First-principles data

Q: What does PET-OMat-S (machine-learned potential) give for Cu substituting for Al (next to 1 C and 3 N) in Al8C3N4 in R-3m (1 in 24)?
A: The substitution energy is 4.50 eV.

Q: What does r2SCAN+D3(BJ)-ATM give for S_O (2-fold site) in orthorhombic VBaO3Cl in Pnma, No. 62 (site fraction 1/24) (remark: doubtful: it includes the strain energy of another functional's geometry)?
A: The substitution energy is 3.03 eV.

Task: estimate the rev-vdW-DF2 result for Ag_Ni in tetragonal Ni4Pt4Co in I4/mmm, No. 139 (site fraction 1/12) (remark: doubtful: it includes the strain energy of another functional's geometry).
Answer: substitution energy 0.72 eV

Task: estimate the AM05 result for Cu_Fe in tetragonal In2FeSe4 in I-4, No. 82 (site fraction 1/5) (remark: doubtful: it includes the strain energy of another functional's geometry).
Answer: substitution energy -0.76 eV